First-principles data

sapphire (Al₂O₃), Ca dopant on an Al site complexed with a Mg dopant on an Al site (Ca_Al–Mg_Al), charge -1, spin 1/2, about C1 symmetry, nucleus: Al with 6 O at 1.85 to 1.98 Å, 1.85 Å from the atom with the most spin; PBEsol on HSE06 geometries; quadrupole coupling constant C_Q(²⁷Al) -2.07 MHz; Voronoi atomic spin population ρ -0.001 electrons
AlN, Be dopant on an Al site complexed with a Mg dopant on an Al site (Be_Al–Mg_Al), charge 0, spin 1, about C1 symmetry, nucleus: Al with 4 N at 1.83 to 1.89 Å, 1.89 Å from the atom with the most spin; PBEsol on HSE06 geometries (remark: the sign means little, as η is near 1); quadrupole coupling constant C_Q(²⁷Al) 4.75 MHz